First-principles data

With PET-OMat, we obtain for B2 ZrCu (temperature: 1200) an average linear CTE (300–1200 K, MD with a universal MLIP) of 12.1 ×10⁻⁶ K⁻¹ and a thermal expansion anisotropy (max − min over the cell axes) from 300 K to 1200 K in MD with a universal interatomic potential of 0.0 ×10⁻⁶ K⁻¹.

Calculations on La3 N1 Tl1 (No. 221) (temperature: 1200) with PET-MAD, by classical dynamics yield an average linear CTE (300–1200 K, MD with a universal MLIP) of 13.0 ×10⁻⁶ K⁻¹.

Calculations on InTa2S4 (Imm2) (temperature: 1200) with PET-MAD yield an average linear CTE (300–1200 K, MD with a universal MLIP) of 18.8 ×10⁻⁶ K⁻¹.

With PET-MAD, we obtain for Hf2 Ni1 (No. 140) (temperature: 1200) an average linear CTE (300–1200 K, MD with a universal MLIP) of 10.2 ×10⁻⁶ K⁻¹ and a thermal expansion anisotropy (max − min over the cell axes) from 300 K to 1200 K in MD with a universal interatomic potential of 4.5 ×10⁻⁶ K⁻¹.

With PET-MAD, we obtain for I1 Ir1 La2 (No. 166) (temperature: 1200) an average linear CTE (300–1200 K, MD with a universal MLIP) of 16.0 ×10⁻⁶ K⁻¹ and a thermal expansion anisotropy (max − min over the cell axes) from 300 K to 1200 K in MD with a universal interatomic potential of 4.7 ×10⁻⁶ K⁻¹.